Calculated properties

r2SCAN run on Zr5Sb3Se (P63/mcm), P substituting for Sb, 1 in 12 finished: lattice parameter along the a axis = 8.508 angstrom, unit-cell edge length c = 6.101 angstrom, ⟨dNN⟩ (dopant site, 13-fold coordination) = 3.156 angstrom, relative change in volume per atom = -1.278 %
r2SCAN run on mercury aluminum tin oxide HgAl₂SnO₆ (R-3, rhombohedral) finished: ρ = 6.172 g/cm3, ⟨dNN⟩ = 1.960 angstrom, lattice parameter along the a axis = 5.098 angstrom, unit-cell edge length c = 16.83 angstrom, average distance d_avg from Al to the 3 nearest atoms = 1.890 angstrom
HISS run on LaY₃Po₄ (Pm-3m, cubic) finished: theoretical energy band gap = 0.0 eV
rVV10 run on FeWO₄Cl (P4/nmm, tetragonal), 2D form, 1 layer (remark: not the ground state) finished: hole effective mass (harmonic mean over directions) = 3.183 m_0, maximum local spin moment = 3.787 Bohr magnetons
HSE06 run on Ga₂Al₃As₃Sb₂ (I-4m2, tetragonal) finished: theoretical smallest direct gap = 1.528 eV
r2SCAN run on Sc4ZrRu5 (P4/mmm), (110) surface, 9.0 Å film finished: ⟨dNN⟩ = 2.704 angstrom, vertical distance between the film's topmost and bottommost nuclei = 6.805 angstrom, minimum nearest-neighbour distance = 2.672 angstrom
PBEsol+D3 run on InGa₃Te₃S (P3m1, trigonal), neutral interstitial Te (Teᵢ), 32-atom cell, from the pure elements (remark: doubtful: it includes the strain energy of another functional's geometry) finished: defect formation energy = 1.4 eV
PBEsol run on barium calcium tin telluride Ba₂CaSnTe₄ (P2/m, monoclinic) finished: electron effective mass m* = 0.39 m_0
LDA run on Hf6Sb2As, (10-10) film, about 13 Å thick (on the ordered crystal's own axes) finished: mean density of states in a window of roughly ±0.2 eV centred on EF = 0.669 states/eV per atom
PBEsol run on strontium copper arsenide Sr₂Cu₆As₅ (I4/mmm, tetragonal), (101) slab, 12.4 Å film (remark: doubtful: the cells may differ in a second way, such as a distortion that only some of them made, so their differences needn't come from the stated change) finished: electron work function = 4.2 eV
HSE06 run on Y₄CS₃ (I4/mmm, tetragonal) finished: mean density of states in a window of roughly ±0.4 eV centred on EF = 0.255 states/eV per atom
rVV10 run on CaSb₂F₁₂ (C2, monoclinic), 2D form, 1 layer finished: ionization energy = 10.7 eV